Simulation summary

| crystal | symmetry | case | method | remark | result |
|---|---|---|---|---|---|
| AgPd3Sc2 | P4mm, no. 99 | biaxial ε∥ = -1%, (001) plane | HLE17 | - | density of states N(E) averaged over approximately EF ± 0.2 eV 0.594 states/eV per atom |
| Ge2SiN4 | I-42d, no. 122 | uniaxial [001] strain of -1% | GW (G0W0@r2SCAN) | - | theoretical min. direct gap 4.678 eV; optical transition energy (median) 11.02 eV |
| Cr2Zr2CN3 | Imm2, no. 44 | spin-paired calculation | GGA-PBEsol | - | volume per atom 10.3 Å³/atom |
| Ti5C2N3 | Immm, no. 71 | biaxial ε∥ = +1.5%, (001) plane | HSE | - | theoretical energy band gap 0.00 eV |
| ScHf2Mg2 | I4/mmm, no. 139 | at the lattice parameters of Mg2Hf2Ti | r²SCAN | - | density of states N(E) averaged over approximately EF ± 0.2 eV 0.982 states/eV per atom |
| Fe2SiGe | P21, no. 4 | - | r²SCAN | doubtful | formation energy per atom -0.04 eV/atom |
| face-centered cubic Ag | - | biaxial ε∥ = +0.75%, (111) plane | MS-PBEl | - | density of states N(E) averaged over approximately EF ± 0.2 eV 0.264 states/eV per atom; ⟨vF⟩ 14.30 10⁵ m/s |
| AlGa2NAs2 | P-3m1, no. 164 | - | r2SCAN+D3(BJ) | doubtful: it includes the strain energy of another functional's geometry | formation energy per atom 0.07 eV/atom |